DFT results

Compound  System  Method  Remark  Result  measured
Fm-3m KF(100) on R-3m Bi2Se3(0001)  -  r2SCAN+rVV10  -  work of interfacial separation 0.19 J m-2; shortest nearest-neighbour distance across the interface 3.38 Å; potential step due to the interface dipole -0.07 eV  -
TaC(100) contact to monolayer HfS$_2$  -  r2SCAN+rVV10 with HSE06 band edges  this method failed a lab check: a barrier's change between two contacts, against spectra  Schottky barrier to the conduction band 0.262 eV; Schottky barrier to the valence band 1.791 eV  -
MoSeS/HfSe$_2$ bilayer  -  r2SCAN+rVV10 with HSE06 band edges  -  conduction band step from HfSe$_2$ to MoSeS 0.389 eV  -
Mo$_3$Cd deposited on a-HfO$_2$  -  r2SCAN  a learned potential made the glass; this method failed a lab check: effective work function on HfO₂  effective work function of the metal on the dielectric 3.828 eV  -
LaAlO$_3$(11$\bar{2}$0) (rhombohedral perovskite type)/CuPd(110) interface  -  r2SCAN+rVV10  this method failed a lab check: a work of adhesion's change between two substrates  work of separation (WoS) 1.41 J m-2; work of adhesion (limited to the metal's work of cohesion) 1.41 J m-2; wetting angle 106 degrees  -
TiO$_2$(101) (anatase structure)/Rh(001) interface  -  r2SCAN+rVV10 with HSE06 band edges  -  Schottky barrier to the conduction band 0.45 eV  Rh on TiO2 (rutile): Schottky barrier for electrons = 0.6 eV (n-type, in air)
tetragonal AgYTe$_2$(100)/cubic InP(110)  -  r2SCAN+rVV10 with HSE06 band edges  -  valence band step from InP to AgYTe$_2$ 0.48 eV; conduction band step from InP to AgYTe$_2$ 0.53 eV  -
hexagonal V$_2$AlC(10$\bar{1}$0) with a trigonal Ta$_2$C(10$\bar{1}$0) overlayer  -  r2SCAN+rVV10  -  work of interfacial separation 3.66 J m-2; shortest nearest-neighbour distance across the interface 1.93 Å; work function of Ta$_2$C minus that of V$_2$AlC 0.95 eV  -
TiGe$_2$(010)/Ge(001) interface with In substituted for Ge  1.24×10¹⁴ atoms/cm²  HSE06  the contact is strongly strained; an idealized interface; the same calculation in r2SCAN failed its lab check  ΔE$_{seg}$ (bulk Ge → interface) -0.96 eV; segregation energy E$_{seg}$ from the TiGe$_2$ interior -0.53 eV; partitioning energy (bulk TiGe$_2$ minus bulk Ge) -0.43 eV  -
orthorhombic CaTiO$_3$(010) with a cubic LuS(100) overlayer  -  r2SCAN+rVV10  -  shortest nearest-neighbour distance across the interface 2.14 Å; potential step due to the interface dipole -1.51 eV  -
HfSi deposited on Si(111), with Te segregation  -  r2SCAN with HSE06 band edges  this method failed its lab check  Schottky barrier to the conduction band 0.04 eV; Schottky barrier to the valence band 1.08 eV  -
cubic PtAl(100) with a hexagonal LiPd(10$\bar{1}$1) overlayer  -  r2SCAN+rVV10  -  work of interfacial separation 2.53 J m-2; shortest nearest-neighbour distance across the interface 2.43 Å; work function of LiPd minus that of PtAl -0.88 eV  -